First-principles data

Crystal	Case	Functional	Remark	Result
ligand redistribution NbI5(g) + SiH2Cl2(g) → NbClI4(g) + SiH2ClI(g)	-	transition-state theory with Eckart tunneling on ωB97M-V//ωB97X-D3(BJ)	not checked against measurements	log10 of the rate constant in cm³ molecule⁻¹ s⁻¹ (100 °C, high-pressure limit) -26.1; log10 of the rate constant in cm³ molecule⁻¹ s⁻¹ (200 °C, high-pressure limit) -23.9; log10 of the rate constant in cm³ molecule⁻¹ s⁻¹ (300 °C, high-pressure limit) -22.4; log10 of the rate constant in cm³ molecule⁻¹ s⁻¹ (400 °C, high-pressure limit) -21.3
an extra Mg atom in amorphous SiO2 with one OH group to six Si	mean over cells' lowest sites	PBEsol on r2SCAN geometries	not checked against measurements; the glass is a bond-switching model	transition level above valence band (+2/0) 3.03 eV